## CVMo (P2/m)
HSEsol results
theoretical band gap: 0.00 eV
measured: CVMo (hexagonal): band gap = 0 eV (a metal, no gap)

## ordered Sn0.125Ge0.125Si0.75 (P-42m), -2.4% biaxial strain parallel to (001)
r2SCANh results
theoretical band gap: 0.47 eV

## YNiAl (P-62m)
HSE06 hybrid DFT results
theoretical band gap: 0.00 eV

## Mo2PtCo (Pmm2)
HSE06 hybrid DFT results
theoretical band gap: 0.00 eV

## Ca3YLu2Rh6 (Cmmm)
BEEF-vdW results
theoretical band gap: 0.00 eV

## KLi2SbSe2S2 (Fmm2)
r2SCAN+D3(BJ) results
theoretical band gap: 2.06 eV

## MgCdZn2S4 (P-42m)
DD-RSH-CAM+SOC results
theoretical band gap: 3.82 eV

## GeTiO4 (P2/c)
B1WC results
theoretical band gap: 3.73 eV